Compound; Symmetry; Case; Method; Surface energy γ [J/m²]
cubic Mn2Fe21B6 (manganese iron boride); Fm-3m; (110) slab; DFT-r2SCAN; 2.5
anduoite (ruthenium diarsenide); -; (001) slab; DFT-r2SCAN; 1.6
orthorhombic Hf3TiN2 (hafnium titanium nitride); Amm2; (001) slab; DFT-r2SCAN; 2.3
monoclinic La12Y11ScO24(O2)12; Cm; (100) slab; DFT-r2SCAN; 0.9